DFT results

Within r2SCAN, URu2Zn (P4/mmm) is found to have a net magnetization of 0.08 μB per atom. Within r2SCAN, against HSE06's band edges, Na on Mg's site in MgB7 (Imma) is found to have a depth of the deepest CTL from the closest band edge of 0.79 eV, an acceptor level above the VBM of 0.79 eV, a classical capture barrier height in the configuration coordinate diagram of 0.41 eV and an acceptor PL peak energy of 0.89 eV. The (110) surface of Sc3GeN (P4/mbm) was studied in r2SCAN, where its surface energy γ equals 1.27 J/m^2. Within r2SCAN, Hf4FeN2 (Cmcm) is found to have a rigidity modulus of 127 GPa and a Young modulus of 313 GPa.